Computed values

aluminum (100) surface, bare before adsorption, with 18.9 × 10¹⁴ Cl atoms/cm² adsorbed, 1.27 nm² surface cell by r2SCAN+rVV10 (remark: a rebuilt layer, which a real surface needn't reach; from a provisional projection) -> mean ICOHP of the intact back bonds to Al before the modification (lifted surface Al bonded to 3 Cl of the added atoms) -2.58 eV, mean ICOHP of the intact back bonds to Al after the modification (lifted surface Al bonded to 3 Cl of the added atoms) -2.71 eV